a free-standing (10-10) film of 6 cation layers cut from wurtzite (P63mc) ZnO, 2×1 cell, bare, doped with 2 N for O and 1 O vacancy per 34 Å² cell, dopants in the outermost cation layer; LDA on r2SCAN+rVV10 geometries (remark: the same calculation in r2SCAN+rVV10 missed its lab check; unsure, as the film's gap is nearly or fully closed in r2SCAN+rVV10 with the dopants in the middle); dopant segregation energy with respect to the film centre (negative if favourable): -0.807 eV per N
free-standing Hf0.5Zr0.5O2 slab (parent phase: polar orthorhombic Pca21, orientation: (100), cation layers: 6), polar axis c, Hf and Zr in alternate planes, 1×2 cell, bare, doped with 1 N for O and 1 F for O per 51 Å² cell, dopants in the second cation layer at the face with the lower vacuum level before doping; r2SCAN+rVV10 (remark: this method missed its lab check; the doped film is only metastable; the doped film is only metastable with the dopants in the middle); dopant segregation energy with respect to the film centre (negative if favourable): -0.092 eV per N
substrate-free TiO2 film (tetragonal rutile, P42/mnm) with (110) orientation and 6 layers of cations, 2×1 cell, bare, doped with 1 N for O and 1 F for O per 38 Å² cell, dopants in the second cation layer; LDA on r2SCAN+rVV10 geometries (remark: the same calculation in r2SCAN+rVV10 missed its lab check); dopant segregation energy with respect to the film centre (negative if favourable): 0.048 eV per N
substrate-free SnO2 film (tetragonal rutile, P42/mnm) with (110) orientation and 6 layers of cations, p(2×1), clean surfaces, 2 substitutional N at O sites with 1 O vacancy per 43 Å² cell, dopants in the second cation layer from the surface; one-shot HSE06 on r2SCAN+rVV10 orbitals and geometries (remark: the same calculation in r2SCAN+rVV10 missed its lab check); dopant segregation energy with respect to the film centre (negative if favourable): -0.077 eV per N
a free-standing (-111) film of 6 cation layers cut from monoclinic (P21/c) ZrO2, bare, doped with 1 N for O and 1 F for O per 44 Å² cell, dopants in the second cation layer; LDA on r2SCAN+rVV10 geometries (remark: the same calculation in r2SCAN+rVV10 missed its lab check); dopant segregation energy with respect to the film centre (negative if favourable): -0.114 eV per N
free-standing HfO2 slab (parent phase: polar orthorhombic Pca21, orientation: (111), cation layers: 6), polar axis c, with 1 × (OH⁻ added on the positive face and H⁺ added on the negative face), doped with 2 N for O and 1 O vacancy per 45 Å² cell, dopants in the outermost cation layer at the polarization's positive face; LDA on r2SCAN+rVV10 geometries (remark: the same calculation in r2SCAN+rVV10 missed its lab check; includes a lasting rearrangement of the host; the doped film is only metastable with the dopants in the middle); dopant segregation energy with respect to the film centre (negative if favourable): -0.982 eV per N